Computed values

DFT (PBEsol) gives Li16TaNbP8O (space group R3) (ε_biax = +1% in the (0001) plane) an out-of-plane strain ε⊥ for the (0001) orientation of -0.630 %.
DFT (PBEsol) predicts that Hf2TiN3 (space group P-3m1) (-4.5% biaxial strain in the (0001) plane) has an out-of-plane strain ε⊥ for the (0001) orientation of 4.017 %.
DFT (PBE) predicts that the sodium indium sulfide NaInS2 (space group R-3m) (ε_biax = +2.4% in the (0001) plane) has an out-of-plane strain ε⊥ for the (0001) orientation of -1.547 %.
DFT (PBEsol) gives HfSiC2 (space group P63mc) (-2.25% biaxial strain in the (0001) plane) an out-of-plane strain ε⊥ for the (0001) orientation of 2.016 %.
rev-vdW-DF2 gives GeGa2Te4 (space group R3m) (ε_biax = -0.8% in the (0001) plane) an out-of-plane strain ε⊥ for the (0001) orientation of 0.782 %.
DFT (PBE) gives Li2IrOsO6 (space group R-3) (-3% biaxial strain in the (0001) plane) an out-of-plane strain ε⊥ for the (0001) orientation of 3.190 %.
DFT (PBEsol) predicts that the aluminum gallium oxide AlGaO3 (space group R-3) (ε_biax = -1.5% in the (0001) plane) has an out-of-plane strain ε⊥ for the (0001) orientation of 0.960 %.
DFT (PBEsol) predicts that ordered In0.5Ga0.5N (space group P3m1) (ε_biax = +1.2% in the (0001) plane) has an out-of-plane strain ε⊥ for the (0001) orientation of -0.730 %.
DFT (PBEsol) predicts that ordered MgGe0.5Si0.5O3 (space group R3) (ε_biax = +1% in the (0001) plane) has an out-of-plane strain ε⊥ for the (0001) orientation of -0.530 %.
DFT (PBEsol) gives BaAl2B2O7 (space group R32) (ε_biax = -3% in the (0001) plane) an out-of-plane strain ε⊥ for the (0001) orientation of 3.654 %.
DFT (PBE) predicts that ordered CdS0.25Se0.25Te0.5 (space group R3m) (ε_biax = +1.5% in the (0001) plane) has an out-of-plane strain ε⊥ for the (0001) orientation of -1.172 %.
DFT (PBEsol) gives the strontium calcium fluoride SrCa2F6 (space group P-3m1) (ε_biax = -3.6% in the (0001) plane) an out-of-plane strain ε⊥ for the (0001) orientation of 3.771 %.
DFT (PBEsol) predicts that In4AlP2Sb3 (space group R3m) (+1.5% biaxial strain in the (0001) plane) has an out-of-plane strain ε⊥ for the (0001) orientation of -0.896 %.
DFT (PBEsol) predicts that Gd2SeP (space group R-3m) (+1.5% biaxial strain in the (0001) plane) has an out-of-plane strain ε⊥ for the (0001) orientation of -1.280 %.
DFT (PBEsol) gives Ga3PAsSb (space group P3m1) (+1.5% biaxial strain in the (0001) plane) an out-of-plane strain ε⊥ for the (0001) orientation of -0.691 %.
PBE+D3(BJ) predicts that ordered InSe0.5S0.5 (space group P-3m1) (ε_biax = -4.5% in the (0001) plane) has an out-of-plane strain ε⊥ for the (0001) orientation of 2.807 %.
PBE+D3(BJ) gives ordered NbS0.5SeTe0.5 (space group P3m1) (ε_biax = +0.5% in the (0001) plane) an out-of-plane strain ε⊥ for the (0001) orientation of -0.221 %.
DFT (PBE) predicts that delafossite CuRhO2 (ε_biax = +2.4% in the (0001) plane) has an out-of-plane strain ε⊥ for the (0001) orientation of -1.781 %.
DFT (PBE) predicts that α-Si3N4 (space group P31c) (+1% biaxial strain in the (0001) plane) has an out-of-plane strain ε⊥ for the (0001) orientation of -0.530 %.
DFT (r2SCAN) gives Hf7CN6 (space group R-3m) (-2% biaxial strain in the (0001) plane) an out-of-plane strain ε⊥ for the (0001) orientation of 1.628 %.
DFT (PBEsol) gives ordered CuIn0.75Ga0.25O2 (space group P-3m1) (ε_biax = -0.75% in the (0001) plane) an out-of-plane strain ε⊥ for the (0001) orientation of 0.447 %.
DFT (PBE) predicts that ordered PbS0.5Se0.5 (space group R-3m) (ε_biax = -1.5% in the (0001) plane) has an out-of-plane strain ε⊥ for the (0001) orientation of 1.504 %.
DFT (PBE) predicts that Ni6GaSn intermetallic (space group P-6m2) (ε_biax = +1.2% in the (0001) plane) has an out-of-plane strain ε⊥ for the (0001) orientation of -0.905 %.
DFT (PBEsol) gives NiAs-type nickel monotelluride (space group P63/mmc) (ε_biax = +1% in the (0001) plane) an out-of-plane strain ε⊥ for the (0001) orientation of -0.891 %.